Calculated properties

According to r2SCAN on HSE06 geometries, the N interstitial in monoclinic zirconia (charge 0, spin 1/2, about C1 symmetry, nucleus: Zr with 7 O at 2.05 to 2.35 Å and 1 N at 2.74 Å, 2.74 Å from the atom with the most spin) (remark: this charge is never the stable one) has a quadrupolar coupling constant of ⁹¹Zr of -40.4 MHz and a ∫(ρ↑ − ρ↓) dV over the atom's Voronoi cell of 0.004 electrons.

According to DD-PBE0 on HSE06 geometries, a vacant Zr site in HZO [Pc, monoclinic] (polar orthorhombic phase, Hf and Zr in alternate (001) planes, charge -1, spin 1/2, about C1 symmetry, nucleus: Zr with 7 O at 2.09 to 2.32 Å, 2.98 Å from the atom with the most spin) (remark: the state is in doubt) has a quadrupolar coupling constant of ⁹¹Zr of -36.6 MHz and a ∫(ρ↑ − ρ↓) dV over the atom's Voronoi cell of 0.008 electrons.